Relaxed structures from a DFT study of an Al vacancy near the interface of Al2O3 on Al0.25Ga0.75N(0001)

They can include metastable forms and reference structures, such as a clean host or a free molecule. Learned potentials proposed many of the starting structures, and made any amorphous part.

A periodic cell (Al70Ga56H4N75O79, charge +3), relaxed in r2SCAN:
284
Lattice="11.4785 0 0 -0.4415 11.47 0 -0.3357 -0.4538 23.5157" pbc="T T T"
N 3.502 0.885 0.04
N 5.59 3.174 0.032
N 2.532 3.999 0.133
N 10.963 4.793 0.147
N 7.858 5.487 0.074
N 0.816 10.095 0.077
N 0.362 1.685 0.207
N 8.733 2.391 0.151
N 4.727 6.287 0.211
N 6.934 8.59 0.214
N 6.544 0.158 0.34
N 1.747 7.082 0.3
N 10.056 7.844 0.323
N 3.963 9.327 0.3
N 9.13 10.932 0.316
Al 5.184 1.457 0.739
Ga 2.184 2.181 0.733
Ga 7.36 3.715 0.692
Ga 10.48 3.003 0.764
Ga 4.328 4.462 0.765
Ga 1.232 5.257 0.824
Ga 9.579 6.007 0.821
Ga 6.552 6.758 0.79
Ga 2.574 10.622 0.783
Ga 10.964 11.343 0.81
Al 8.293 0.715 0.882
Al 3.498 7.569 0.866
Ga 0.362 8.355 0.857
Ga 8.687 9.1 0.896
Al 5.679 9.833 0.893
N 5.165 1.399 2.684
N 2.141 2.176 2.712
N 10.504 2.975 2.719
N 7.391 3.729 2.694
N 4.307 4.493 2.731
N 8.236 0.686 2.766
N 1.231 5.311 2.777
N 9.603 6.024 2.779
N 6.519 6.8 2.75
N 3.392 7.565 2.766
N 0.383 8.315 2.805
N 8.723 9.1 2.823
N 5.653 9.894 2.787
N 2.544 10.672 2.754
N 10.938 11.38 2.76
Al 6.499 0.196 3.34
Al 3.433 0.945 3.336
Ga 5.631 3.2 3.318
Ga 2.538 3.983 3.342
Ga 4.75 6.281 3.349
Ga 0.353 1.705 3.355
Ga 8.724 2.478 3.355
Ga 10.938 4.753 3.38
Ga 7.824 5.504 3.361
Al 1.664 7.052 3.377
Ga 10.06 7.816 3.388
Ga 6.956 8.578 3.404
Ga 3.859 9.372 3.365
Ga 0.788 10.122 3.395
Ga 9.154 10.899 3.396
N 6.508 0.196 5.249
N 3.381 0.918 5.259
N 0.286 1.734 5.326
N 8.758 2.486 5.325
N 5.625 3.223 5.283
N 2.521 3.996 5.305
N 7.789 5.555 5.326
N 4.781 6.32 5.321
N 1.628 7.052 5.287
N 10.901 4.719 5.351
N 10.015 7.853 5.357
N 6.981 8.569 5.373
N 3.814 9.405 5.374
N 0.785 10.141 5.357
N 9.146 10.852 5.365
Ga 8.267 0.699 5.931
Ga 5.154 1.442 5.89
Ga 2.071 2.212 5.935
Al 10.475 2.973 5.941
Ga 7.392 3.743 5.913
Ga 4.301 4.508 5.881
Ga 1.191 5.265 5.939
Ga 9.58 6.037 5.916
Al 6.513 6.815 5.913
Ga 3.397 7.556 5.87
Ga 0.318 8.346 5.943
Al 8.72 9.101 5.942
Ga 5.65 9.889 5.876
Al 2.492 10.675 5.899
Ga 11.354 -0.062 5.956
N 5.131 1.447 7.841
N 4.244 4.508 7.834
N 6.5 6.833 7.822
N 2.485 10.636 7.843
N -0.106 -0.026 7.947
N 8.25 0.72 7.915
N 2.017 2.253 7.915
N 10.455 2.928 7.864
N 7.404 3.714 7.877
N 1.21 5.259 7.935
N 9.577 6.032 7.872
N 3.388 7.62 7.863
N 0.311 8.35 7.933
N 8.726 9.121 7.861
N 5.571 9.892 7.873
Al 3.819 9.391 8.111
Ga 5.598 3.233 8.427
Ga 4.723 6.306 8.386
Ga 6.941 8.634 8.443
Ga 6.461 0.218 8.498
Ga 3.365 0.964 8.529
Al 0.293 1.724 8.516
Al 8.71 2.474 8.464
Al 2.535 3.995 8.454
Ga 10.864 4.739 8.487
Ga 7.804 5.528 8.466
Ga 1.636 7.074 8.494
Ga 10.016 7.798 8.512
Ga 0.725 10.133 8.539
Ga 9.154 10.909 8.522
N 3.553 9.566 10.231
N 4.726 6.29 10.317
N 3.355 1.005 10.44
N 8.731 2.504 10.368
N 5.579 3.261 10.366
N 2.599 4.043 10.361
N 7.755 5.547 10.427
N 6.944 8.715 10.408
N 6.419 0.241 10.481
N 0.248 1.727 10.469
N 10.815 4.721 10.477
N 1.615 7.086 10.504
N 10.01 7.734 10.478
N 9.158 10.918 10.51
O 0.467 10.027 10.572
Ga 7.338 3.736 10.95
Ga 1.155 5.199 10.869
Ga 2.052 2.258 10.998
Al 10.412 2.971 11.046
Al 4.352 4.521 10.955
Ga 6.456 6.861 10.959
Ga 8.792 9.11 11.037
N 3.018 10.199 10.993
Ga 8.247 0.768 11.062
Ga 5.045 1.54 11.063
Ga -0.168 -0.004 11.243
Ga 9.471 5.992 11.194
Ga 3.356 7.207 11.186
Ga 0.231 8.23 11.213
Al 5.989 10.051 11.214
H 8.16 0.592 12.593
O 4.737 4.77 12.66
O 1.141 5.073 12.703
O 6.513 7.356 12.708
O 7.26 3.361 12.777
O 5.252 9.885 12.76
O 4.643 2.04 12.946
O 1.791 2.458 12.885
O 10.365 2.987 12.871
O 3.779 7.384 12.904
O 9.069 8.924 12.883
O 8.946 6.104 13.036
O 0.209 7.941 13.131
O 3.06 -0.193 13.445
O -0.066 -0.055 13.386
Al 0.513 3.624 13.618
Al 8.061 7.602 13.55
Al 8.699 2.87 13.74
Al 5.585 3.439 13.688
Al 3.082 1.644 13.776
Al 0.842 6.394 13.843
Al 5.235 8.158 13.784
Al 3.992 5.746 14.026
Al 4.215 10.696 13.959
Al 10.434 8.932 14.212
Al 1.054 11.125 14.302
O 8.587 1.25 14.567
O -0.406 5.377 14.593
O 2.363 6.168 14.733
Al 10.124 0.362 14.813
Al 9.291 5.676 14.842
O 6.948 8.48 14.763
O 4.301 4.092 14.903
O 4.272 9.281 14.948
O 5.221 0.541 15.007
O 5.094 6.75 14.969
O 6.622 2.877 15.123
O 9.009 3.917 15.06
O 9.6 7.552 15.07
O 9.39 10.146 15.147
O 0.592 9.679 15.172
O 2.062 1.08 15.255
O 0.935 3.452 15.315
Al 6.955 1.104 15.449
O 7.514 5.801 15.536
Al 7.928 9.486 15.871
Al 6.499 7.168 16.073
O 10.81 1.259 16.175
Al 7.505 4.074 16.227
Al -0.09 4.75 16.308
O 7.019 10.911 16.251
Al 0.982 2.024 16.467
Al 2.323 6.383 16.494
Al 4.413 4.014 16.649
Al 4.677 0.838 16.714
O 2.491 8.144 16.721
Al 4.039 9.031 16.664
Al 0.96 9.11 16.846
O 9.714 5.636 16.873
O 0.689 6.181 16.899
O 7.958 8.13 17.015
O 3.857 2.36 17.122
Al 9.628 7.424 17.059
O 6.295 1.381 17.173
O 6.009 4.447 17.33
O 5.307 7.916 17.267
O 10.783 8.783 17.313
O 3.275 5.189 17.37
O 4.011 10.681 17.386
O -0.071 3.351 17.46
Al 9.89 2.22 17.612
O 8.609 3.49 17.597
Al 7.296 0.173 17.877
O 1.635 1.363 18.067
O 8.845 0.841 18.152
O 1.606 9.813 18.374
Al 9.112 4.994 18.547
Al 3.283 2.264 18.871
O 9.78 7.189 18.917
Al 5.091 7.568 18.999
Al 10.306 9.163 19.034
Al 1.578 -0.087 19.134
O 6.003 10.712 19.11
O 2.119 3.622 19.227
Al 5.919 4.538 19.163
O 8.719 9.99 19.239
O -0.571 10.892 19.172
O 10.602 2.013 19.311
Al 0.302 3.337 19.317
Al 2.941 5.241 19.295
O 3.782 8.749 19.272
Al 4.178 10.577 19.327
O 10.705 4.823 19.417
O 4.673 5.914 19.377
O 1.719 6.583 19.362
Al 9.915 0.363 19.502
O 3.499 0.534 19.489
O 4.793 3.182 19.552
O 7.609 5.03 19.573
Al 1.985 8.378 19.57
Al -0.155 6.559 19.692
O 6.532 7.98 19.832
Al 7.16 9.561 19.762
O 0.182 8.433 19.996
O 1.633 -0.346 21.025
O 9.282 0.534 21.204
O 6.738 1.997 21.188
O 0.536 3.474 21.213
O 3.043 5.037 21.206
O 4.04 10.53 21.24
O 3.403 2.201 21.437
Al 5.239 2.833 21.441
O 5.826 4.673 21.391
O 10.826 6.245 21.446
O 2.097 8.597 21.382
O 8.977 3.744 21.48
Al 7.634 5.029 21.534
O 7.254 9.66 21.524
Al 3.212 0.378 21.589
O 8.036 6.823 21.615
O 4.844 7.56 21.617
O 10.042 9.193 21.615
Al 0.505 9.513 21.644
Al 8.347 2.031 21.774
Al 2.232 3.546 21.767
Al 10.621 4.438 21.766
Al 6.647 7.977 21.792
Al 4.486 5.808 21.853
Al 9.652 7.445 22.005
Al 3.707 8.92 21.96
Al 8.77 10.406 22.007
H 0.025 1.217 22.7
H 6.233 -0.33 22.829
H 1.388 6.646 22.793

A periodic cell (Al70Ga56H4N75O79, charge +2, net moment 1 μB), relaxed in r2SCAN:
284
Lattice="11.4785 0 0 -0.4415 11.47 0 -0.3357 -0.4538 23.5157" pbc="T T T"
N 3.521 0.898 0.019
N 5.607 3.191 0.032
N 2.55 4.014 0.109
N 10.982 4.806 0.125
N 7.883 5.498 0.08
N 0.834 10.105 0.074
N 0.379 1.694 0.199
N 8.756 2.403 0.153
N 4.747 6.303 0.203
N 6.953 8.598 0.199
N 6.563 0.172 0.321
N 1.763 7.095 0.29
N 10.075 7.849 0.321
N 3.977 9.341 0.287
N 9.144 10.941 0.309
Al 5.202 1.468 0.721
Ga 2.205 2.196 0.705
Ga 7.383 3.726 0.688
Ga 10.502 3.02 0.751
Ga 4.34 4.481 0.751
Ga 1.25 5.266 0.804
Ga 9.606 6.013 0.814
Ga 6.57 6.768 0.781
Al 3.517 7.58 0.847
Ga 0.381 8.367 0.85
Ga 2.591 10.638 0.765
Ga 10.98 11.351 0.798
Al 8.311 0.727 0.871
Ga 8.703 9.106 0.881
Al 5.7 9.845 0.868
N 5.19 1.41 2.666
N 2.163 2.189 2.69
N 10.526 2.989 2.71
N 7.413 3.738 2.691
N 4.327 4.502 2.72
N 6.54 6.808 2.743
N 3.414 7.569 2.743
N 2.567 10.683 2.744
N 8.257 0.698 2.755
N 1.251 5.318 2.762
N 9.627 6.029 2.774
N 0.406 8.324 2.807
N 8.744 9.106 2.809
N 5.684 9.905 2.76
N 10.96 11.388 2.759
Al 6.52 0.204 3.327
Al 3.458 0.963 3.312
Ga 0.378 1.723 3.334
Ga 5.651 3.21 3.308
Ga 2.56 3.992 3.334
Ga 4.771 6.289 3.343
Ga 3.893 9.373 3.33
Ga 8.747 2.488 3.35
Ga 10.962 4.763 3.38
Ga 7.847 5.513 3.356
Al 1.694 7.054 3.36
Ga 10.076 7.821 3.372
Ga 6.976 8.586 3.395
Ga 0.816 10.132 3.386
Ga 9.168 10.905 3.377
N 6.532 0.203 5.234
N 3.414 0.94 5.229
N 0.311 1.754 5.306
N 8.785 2.492 5.321
N 5.648 3.235 5.273
N 2.542 4 5.298
N 7.814 5.561 5.321
N 4.801 6.326 5.315
N 1.665 7.047 5.27
N 10.032 7.855 5.342
N 3.861 9.397 5.307
N 9.161 10.855 5.347
N 10.927 4.73 5.353
N 7.01 8.571 5.361
N 0.823 10.149 5.386
Al 2.587 10.68 5.836
Ga 11.351 -0.027 5.9
Ga 8.284 0.704 5.932
Ga 5.186 1.454 5.885
Ga 2.098 2.217 5.935
Al 10.499 2.985 5.947
Ga 7.413 3.751 5.91
Ga 4.321 4.515 5.883
Ga 9.6 6.042 5.925
Al 6.534 6.82 5.91
Ga 3.429 7.577 5.877
Ga 0.339 8.309 5.89
Al 8.742 9.105 5.941
Ga 5.674 9.891 5.874
Ga 1.221 5.268 5.951
N 5.163 1.455 7.831
N 4.255 4.507 7.833
N 6.519 6.831 7.814
N 5.618 9.896 7.843
N 2.601 10.653 7.761
N -0.084 -0.016 7.922
N 8.287 0.719 7.911
N 2.033 2.25 7.912
N 10.483 2.93 7.869
N 7.425 3.72 7.868
N 1.234 5.271 7.945
N 9.605 6.05 7.881
N 3.407 7.632 7.858
N 0.34 8.341 7.909
N 8.762 9.124 7.858
Ga 0.82 10.153 8.082
Al 3.883 9.387 8.241
Ga 5.618 3.238 8.436
Ga 4.737 6.307 8.389
Ga 6.971 8.632 8.449
Ga 6.49 0.221 8.507
Ga 3.399 0.974 8.536
Al 0.316 1.724 8.549
Al 8.728 2.478 8.466
Al 2.549 3.991 8.474
Ga 10.886 4.747 8.503
Ga 7.824 5.532 8.47
Ga 1.666 7.082 8.536
Ga 10.044 7.815 8.544
Ga 9.18 10.903 8.547
N 3.938 9.525 10.227
N 4.719 6.284 10.317
N 3.361 0.985 10.429
N 8.728 2.5 10.353
N 5.581 3.261 10.367
N 2.594 4.022 10.38
N 7.769 5.547 10.424
N 6.946 8.705 10.403
N 6.429 0.223 10.491
N 0.239 1.71 10.497
N 10.822 4.729 10.485
N 10.046 7.776 10.502
N 9.178 10.904 10.525
N 1.603 7.1 10.55
N 2.945 9.993 10.745
Ga 1.166 5.188 10.914
Ga 6.458 6.858 10.944
Ga 2.065 2.213 11.038
Ga 7.342 3.73 10.96
Al 4.348 4.517 10.967
Ga 8.219 0.751 11.068
Ga 5.04 1.526 11.075
Al 10.395 2.976 11.05
Ga 8.752 9.108 11.078
Al 5.722 9.951 11.072
Ga 9.48 6.002 11.206
Ga 3.376 7.266 11.183
Ga 11.184 0.074 11.449
Ga 0.218 8.185 11.405
O 0.39 10.023 11.87
H 8.28 0.724 12.608
O 4.722 4.752 12.669
O 1.129 4.932 12.737
O 6.485 7.302 12.706
O 5.242 9.837 12.744
O 7.243 3.331 12.776
O 4.601 2.037 12.929
O 1.783 2.316 12.932
O 10.33 2.954 12.866
O 3.759 7.359 12.917
O 9.051 8.846 12.912
O 8.928 6.058 13.037
O 0.12 7.695 13.23
O 3 -0.256 13.429
O -0.171 0.202 13.46
Al 0.898 10.622 13.53
Al 0.5 3.466 13.621
Al 8.013 7.535 13.563
Al 5.557 3.416 13.694
Al 8.661 2.79 13.758
Al 5.223 8.147 13.777
Al 3.096 1.537 13.853
Al 0.824 6.224 13.901
Al 4.184 10.641 13.912
Al 3.994 5.728 14.037
Al 10.366 8.791 14.268
O 11.029 5.265 14.635
O 8.584 1.208 14.66
Al 9.261 5.61 14.842
O 2.362 6.105 14.752
O 6.932 8.449 14.765
Al 10.152 0.335 14.895
O 5.191 0.505 14.905
O 4.332 4.113 14.939
O 4.248 9.253 14.932
O 5.081 6.743 14.975
O 0.52 9.617 14.961
O 6.604 2.846 15.106
O 8.972 3.863 15.066
O 9.548 7.455 15.115
O 9.365 10.098 15.159
O 0.926 3.344 15.314
Al 6.863 1.054 15.44
O 7.491 5.768 15.524
O 2.627 1.214 15.561
Al 7.883 9.476 15.883
Al 6.479 7.146 16.076
Al 7.48 4.031 16.22
O 10.905 1.19 16.254
Al -0.099 4.686 16.324
O 6.953 10.879 16.26
Al 4.354 0.909 16.539
Al 1.123 1.973 16.496
Al 2.297 6.409 16.496
Al 4.005 9.065 16.648
Al 4.408 4.071 16.687
O 2.437 8.179 16.66
Al 0.934 9.189 16.724
O 9.682 5.591 16.935
O 0.671 6.133 16.885
O 7.932 8.111 17.027
O 6.115 1.341 17.097
Al 9.604 7.391 17.071
O 10.784 8.786 17.237
O 3.878 2.502 17.291
O 5.273 7.93 17.253
O 3.933 10.719 17.345
O 6.021 4.482 17.355
O 3.284 5.271 17.402
O -0.062 3.333 17.484
Al 9.909 2.158 17.588
O 8.593 3.411 17.585
Al 7.181 0.224 17.838
O 8.781 0.815 18.133
O 1.628 1.416 18.169
O 1.565 9.85 18.309
Al 9.107 4.867 18.544
O 9.817 7.269 18.916
Al 3.343 2.311 18.983
Al 5.078 7.592 18.983
Al 10.322 9.172 18.978
Al 1.556 -0.076 19.139
O 5.979 10.718 19.094
O -0.59 10.91 19.14
Al 5.934 4.562 19.181
O 3.756 8.771 19.232
O 10.553 2.004 19.312
Al 0.31 3.294 19.311
O 2.136 3.663 19.294
Al 2.929 5.293 19.299
O 1.699 6.62 19.343
O 8.731 9.981 19.263
Al 4.16 10.604 19.26
O 4.681 5.937 19.412
Al 9.869 0.343 19.481
O 3.502 0.545 19.527
O 10.695 4.81 19.453
Al 1.964 8.419 19.529
O 4.851 3.21 19.643
O 7.632 5.012 19.586
Al -0.163 6.576 19.676
Al 7.151 9.582 19.738
O 6.523 7.998 19.817
O 0.187 8.484 19.991
O 1.625 -0.341 21.019
O 9.283 0.534 21.205
O 6.756 1.995 21.223
O 0.529 3.439 21.218
O 3.032 5.09 21.221
O 4.051 10.532 21.224
O 3.404 2.218 21.42
O 5.853 4.71 21.425
O 10.847 6.265 21.439
O 2.103 8.605 21.363
Al 3.228 0.382 21.547
Al 5.273 2.856 21.468
O 8.986 3.751 21.487
Al 7.653 5.042 21.543
O 7.254 9.674 21.51
O 8.049 6.837 21.607
O 4.853 7.586 21.614
O 10.055 9.199 21.643
Al 0.508 9.516 21.63
Al 2.236 3.57 21.73
Al 10.633 4.448 21.726
Al 8.371 2.035 21.774
Al 4.498 5.836 21.838
Al 6.656 7.991 21.769
Al 3.709 8.937 21.941
Al 9.666 7.456 21.999
Al 8.776 10.405 21.994
H 0.037 1.226 22.692
H 6.253 -0.312 22.81
H 1.4 6.661 22.783

A periodic cell (Al70Ga56H4N75O79, net moment 1 μB), relaxed in r2SCAN:
284
Lattice="11.4785 0 0 -0.4415 11.47 0 -0.3357 -0.4538 23.5157" pbc="T T T"
N 3.524 0.899 0.01
N 5.608 3.192 0.026
N 2.552 4.013 0.107
N 10.986 4.808 0.116
N 7.886 5.498 0.075
N 0.835 10.106 0.059
N 0.382 1.697 0.188
N 8.759 2.404 0.152
N 4.749 6.304 0.197
N 6.957 8.599 0.192
N 6.567 0.174 0.315
N 1.768 7.095 0.275
N 10.076 7.85 0.305
N 3.983 9.342 0.277
N 9.144 10.94 0.296
Al 5.203 1.468 0.724
Ga 2.207 2.195 0.713
Ga 7.385 3.727 0.696
Ga 10.508 3.022 0.755
Ga 4.341 4.483 0.756
Ga 1.252 5.269 0.806
Ga 9.61 6.016 0.815
Ga 6.572 6.77 0.784
Al 3.518 7.584 0.847
Ga 0.383 8.366 0.843
Ga 2.594 10.638 0.761
Ga 10.981 11.353 0.792
Al 8.316 0.726 0.874
Ga 8.709 9.107 0.882
Al 5.702 9.847 0.869
N 5.19 1.415 2.66
N 2.166 2.191 2.688
N 10.53 2.991 2.707
N 7.413 3.743 2.688
N 4.328 4.508 2.716
N 6.54 6.812 2.736
N 3.414 7.575 2.733
N 2.569 10.689 2.721
N 10.961 11.392 2.737
N 8.263 0.7 2.75
N 1.253 5.323 2.756
N 9.628 6.034 2.768
N 0.408 8.325 2.784
N 8.749 9.111 2.801
N 5.686 9.91 2.753
Al 6.524 0.21 3.33
Al 3.458 0.959 3.323
Ga 5.649 3.215 3.32
Ga 2.56 3.995 3.343
Ga 3.888 9.381 3.341
Ga 0.38 1.717 3.351
Ga 8.75 2.49 3.357
Ga 10.964 4.767 3.386
Ga 7.848 5.52 3.365
Ga 4.768 6.299 3.353
Al 1.694 7.064 3.369
Ga 10.086 7.828 3.385
Ga 6.981 8.592 3.399
Ga 0.818 10.135 3.383
Ga 9.18 10.909 3.393
N 6.539 0.218 5.223
N 3.412 0.936 5.229
N 0.313 1.745 5.308
N 8.786 2.501 5.317
N 5.644 3.243 5.274
N 2.542 4.006 5.294
N 10.926 4.733 5.347
N 7.811 5.572 5.32
N 4.797 6.339 5.312
N 1.662 7.06 5.263
N 10.04 7.865 5.338
N 3.855 9.412 5.297
N 0.826 10.15 5.327
N 9.177 10.861 5.348
N 7.012 8.578 5.35
Ga 8.295 0.705 5.939
Ga 5.181 1.454 5.899
Ga 2.1 2.218 5.948
Al 10.506 2.982 5.95
Ga 7.412 3.758 5.918
Ga 4.317 4.53 5.897
Ga 9.605 6.056 5.931
Al 6.528 6.833 5.92
Ga 3.419 7.599 5.901
Ga 0.353 8.353 5.937
Al 8.747 9.113 5.946
Ga 5.67 9.904 5.871
Al 2.552 10.676 5.881
Ga -0.084 -0.06 5.961
Ga 1.221 5.285 5.957
N 5.168 1.469 7.835
N 4.251 4.53 7.837
N 6.506 6.848 7.818
N 5.641 9.924 7.806
N 2.578 10.661 7.759
N -0.057 -0.028 7.927
N 8.297 0.734 7.907
N 2.036 2.26 7.908
N 10.482 2.936 7.863
N 7.421 3.735 7.867
N 1.229 5.27 7.932
N 9.596 6.056 7.879
N 3.397 7.665 7.86
N 0.339 8.344 7.889
N 8.762 9.135 7.854
Al 3.892 9.443 8.279
Ga 5.607 3.254 8.446
Ga 4.709 6.346 8.419
Ga 6.967 8.658 8.45
Ga 6.498 0.235 8.512
Al 0.321 1.714 8.536
Al 8.728 2.492 8.463
Al 2.543 3.998 8.477
Ga 10.883 4.753 8.499
Ga 7.813 5.551 8.473
Ga 10.062 7.831 8.533
Ga 0.869 10.129 8.538
Ga 9.21 10.917 8.537
Ga 3.396 0.949 8.557
Ga 1.648 7.094 8.552
N 4.076 9.622 10.129
N 8.721 2.527 10.346
N 4.663 6.33 10.34
N 3.369 1.029 10.432
N 5.575 3.304 10.372
N 2.581 4.04 10.378
N 7.747 5.579 10.425
N 6.95 8.737 10.403
N 6.473 0.276 10.5
N 0.243 1.729 10.493
N 10.784 4.721 10.478
N 1.517 6.992 10.545
N 10.034 7.793 10.494
N 9.19 10.923 10.525
N 3.015 9.265 10.768
Ga 1.13 5.16 10.913
Ga 6.41 6.898 10.917
Ga 5.039 1.547 11.048
Ga 2.086 2.231 11.008
Al 10.387 2.978 11.039
Ga 7.333 3.758 10.96
Al 4.328 4.567 10.965
Al 5.68 9.994 11.027
Ga 8.243 0.776 11.065
Ga 8.748 9.127 11.057
Ga 9.47 6.027 11.182
Ga 3.282 7.381 11.19
Ga 0.243 8.211 11.344
Ga 11.237 0.059 11.398
O 0.353 10.014 11.959
H 8.357 0.806 12.607
O 4.713 4.731 12.676
O 1.089 4.892 12.746
O 6.453 7.289 12.698
O 5.239 9.815 12.727
O 7.249 3.347 12.784
O 4.628 2.02 12.945
O 1.809 2.303 12.922
O 10.334 2.953 12.863
O 3.731 7.27 12.946
O 9.031 8.854 12.904
O 8.915 6.079 13.036
O 0.109 7.686 13.204
O 2.564 11.207 13.435
O -0.142 0.256 13.497
Al 7.98 7.552 13.521
Al 0.519 3.403 13.591
Al 0.895 10.643 13.563
Al 8.674 2.788 13.742
Al 5.555 3.416 13.684
Al 5.177 8.116 13.747
Al 3.116 1.526 13.833
Al 0.811 6.214 13.872
Al 4.19 10.627 13.883
Al 3.97 5.723 14.027
Al 10.37 8.774 14.224
O 8.591 1.222 14.685
O 11.017 5.337 14.687
Al 9.248 5.634 14.821
O 2.323 6.069 14.775
O 6.925 8.439 14.758
Al 10.162 0.337 14.89
O 5.202 0.477 14.907
O 4.322 4.106 14.942
O 4.225 9.24 14.915
O 5.066 6.73 14.988
O 0.528 9.609 14.977
O 6.593 2.844 15.115
O 8.971 3.878 15.051
O 9.543 7.475 15.133
O 9.377 10.098 15.14
O 0.879 3.329 15.301
Al 6.866 1.052 15.433
O 7.488 5.769 15.539
O 2.631 1.221 15.553
Al 7.897 9.465 15.855
Al 6.468 7.15 16.059
Al 7.485 4.031 16.207
O 6.969 10.869 16.249
O 10.903 1.171 16.276
Al -0.121 4.688 16.328
Al 4.356 0.898 16.524
Al 1.115 1.966 16.484
Al 2.276 6.38 16.509
Al 3.994 9.048 16.625
Al 4.416 4.064 16.682
O 2.425 8.155 16.674
Al 0.929 9.182 16.722
O 9.666 5.596 16.965
O 0.678 6.076 16.994
O 7.923 8.126 17.035
O 6.116 1.321 17.096
Al 9.589 7.396 17.072
O 3.889 2.492 17.29
O 5.268 7.932 17.251
O 10.787 8.778 17.251
O 3.928 10.703 17.335
O 6.026 4.469 17.36
O 3.296 5.262 17.411
O -0.071 3.324 17.485
Al 9.909 2.145 17.585
O 8.594 3.398 17.578
Al 7.188 0.203 17.823
O 8.777 0.809 18.141
O 1.629 1.413 18.163
O 1.569 9.848 18.308
Al 9.102 4.85 18.544
O 9.815 7.279 18.931
Al 3.346 2.306 18.976
Al 5.078 7.587 18.975
Al 10.324 9.165 18.986
Al 1.558 -0.079 19.133
O 5.981 10.703 19.082
O -0.588 10.906 19.146
Al 5.936 4.556 19.178
O 3.76 8.765 19.24
Al 4.161 10.597 19.245
O 10.553 1.996 19.314
Al 0.311 3.288 19.304
O 2.138 3.656 19.289
Al 2.935 5.284 19.298
O 8.735 9.98 19.266
O 4.687 5.934 19.415
O 1.716 6.616 19.372
Al 9.868 0.337 19.481
O 3.508 0.542 19.518
O 10.688 4.798 19.462
Al 1.971 8.416 19.531
O 4.852 3.207 19.645
O 7.633 5 19.589
Al -0.156 6.567 19.657
Al 7.154 9.568 19.725
O 6.526 7.986 19.811
O 0.197 8.482 19.99
O 1.631 -0.34 21.012
O 9.28 0.531 21.203
O 6.758 1.995 21.221
O 0.534 3.434 21.213
O 3.042 5.076 21.219
O 4.057 10.533 21.216
O 3.405 2.213 21.414
O 5.856 4.707 21.426
O 10.854 6.264 21.428
O 2.11 8.612 21.361
Al 3.233 0.379 21.546
Al 5.274 2.856 21.473
O 8.988 3.746 21.485
Al 7.655 5.037 21.549
O 7.252 9.668 21.497
O 8.051 6.833 21.599
O 4.856 7.583 21.608
O 10.054 9.197 21.627
Al 0.513 9.516 21.626
Al 2.238 3.564 21.733
Al 10.637 4.448 21.717
Al 8.372 2.033 21.778
Al 4.501 5.833 21.837
Al 6.658 7.987 21.768
Al 3.717 8.939 21.936
Al 9.67 7.453 21.985
Al 8.773 10.4 21.987
H 0.044 1.236 22.682
H 6.256 -0.308 22.805
H 1.406 6.657 22.769
